DFT results

Crystal, Space group, System, Theory, Remark, Defect formation energy of the +1 charge state for EF at the valence band edge [eV], Defect formation energy of the 0 charge state for EF at the valence band edge [eV]
zinc-blende CdTe, F-43m, "interstitial Mg, in the growth that favours it most, with chemical potentials relative to the elements of -1.02 eV for Mg", r2SCAN+rVV10 with HSE06 band edges + a hydrogenic model with r2SCAN's band mass, a lower state may be missing; not checked against measurements, 0.68, 2.24